{"compound": "LaNi2Sn2", "space_group": "I4/mmm", "method": "r2SCAN", "unscreened plasma energy of the conduction electrons [eV]": 4.61, "minimum principal-axis bare plasma energy ħω_p,min [eV]": 4.30, "lowest plasmon energy [eV]": 12.96, "solar absorptivity of the opaque material [%]": 49, "T_lum (film thickness 10 nm) [%]": 36, "width of the hyperbolic region [eV]": 0.00}
{"compound": "TaMo2Cr", "space_group": "P4mm", "method": "r2SCAN", "unscreened plasma energy of the conduction electrons [eV]": 5.82, "minimum principal-axis bare plasma energy ħω_p,min [eV]": 5.40, "lowest plasmon energy [eV]": 11.25, "solar absorptivity of the opaque material [%]": 36, "T_lum (film thickness 10 nm) [%]": 15, "width of the hyperbolic region [eV]": 0.00}
{"compound": "pyrochlore Eu2Ru2O7", "method": "r2SCAN", "unscreened plasma energy of the conduction electrons [eV]": 0.96, "solar absorptivity of the opaque material [%]": 74, "T_lum (film thickness 10 nm) [%]": 63, "absorptive part ε2 of the interband dielectric function averaged from 800 to 2500 nm": 6.1}
{"compound": "ScZrPd3", "space_group": "C2/m", "method": "r2SCAN", "unscreened plasma energy of the conduction electrons [eV]": 3.28, "minimum principal-axis bare plasma energy ħω_p,min [eV]": 2.93, "lowest plasmon energy [eV]": 10.44, "solar absorptivity of the opaque material [%]": 48, "T_lum (film thickness 10 nm) [%]": 35, "width of the hyperbolic region [eV]": 0.00}
{"compound": "CaGa8", "space_group": "I4/mmm", "method": "r2SCAN", "unscreened plasma energy of the conduction electrons [eV]": 6.54, "minimum principal-axis bare plasma energy ħω_p,min [eV]": 5.91, "lowest plasmon energy [eV]": 13.28, "localised surface plasmon Q factor (−ε1/ε2) for 633 nm light": 1.1, "solar absorptivity of the opaque material [%]": 18, "T_lum (film thickness 10 nm) [%]": 8}
{"compound": "Ca2Mg4Zn", "space_group": "R-3m", "method": "r2SCAN", "unscreened plasma energy of the conduction electrons [eV]": 4.72, "minimum principal-axis bare plasma energy ħω_p,min [eV]": 4.41, "lowest plasmon energy [eV]": 10.71, "localised surface plasmon Q factor (−ε1/ε2) for 633 nm light": 1.5, "solar absorptivity of the opaque material [%]": 23, "T_lum (film thickness 10 nm) [%]": 31}
{"compound": "K2NiBr6", "space_group": "Fm-3m", "method": "r2SCAN+U+rVV10", "unscreened plasma energy of the conduction electrons [eV]": 1.75, "lowest plasmon energy [eV]": 1.54, "transparency window width above the plasmon energy [eV]": 0.57, "solar absorptivity of the opaque material [%]": 72, "T_lum (film thickness 10 nm) [%]": 82, "absorptive part ε2 of the interband dielectric function averaged from 800 to 2500 nm": 9.0}
{"compound": "CuPdSe", "space_group": "C2/m", "method": "r2SCAN", "unscreened plasma energy of the conduction electrons [eV]": 3.88, "minimum principal-axis bare plasma energy ħω_p,min [eV]": 3.14, "lowest plasmon energy [eV]": 17.15, "solar absorptivity of the opaque material [%]": 49, "T_lum (film thickness 10 nm) [%]": 36, "width of the hyperbolic region [eV]": 0.00}